DFT results

Crystal & Space group & Case & Method & Remark & Result \\
\hline
molybdenite (MoS$_{2}$) & P6$_{3}$/mmc & Rh substituting for Mo & HSE06 & - & no-phonon line energy for electron trapping by the defect in charge state 0 0.68 eV; classical barrier for electron capture by multiphonon emission at a center of charge 0 0.55 eV; free-to-bound emission peak (radiative electron capture, initial q = 0) 0.55 eV \\
Si$_{2}$CN$_{4}$ & Aea2 & Ru substituting for C & DD-RSH-CAM & - & ZPL for capture of a valence-band hole (initial charge state -1) 4.15 eV; reorganization energy for hole capture by the q = -1 defect 1.68 eV; average phonon energy for hole capture in charge state -1 75 meV; lower bound on the electron–phonon coupling strength (Huang–Rhys S) for hole capture at defect charge -1 22.4; classical activation barrier to radiationless hole capture at a centre of charge -1 0.91 eV; emission peak energy for radiative hole capture in charge state -1 2.47 eV \\
rhombohedral Bi$_{2}$Se$_{3}$ & R-3m & interstitial Ta atom & DD-RSH-CAM & a lower state may be missing; an unsure finite-size correction; a charge may not be stable; this method missed its lab check on levels & ZPL for capture of a valence-band hole (initial charge state +4) 0.38 eV; reorganization energy for hole capture by the q = +4 defect 0.24 eV \\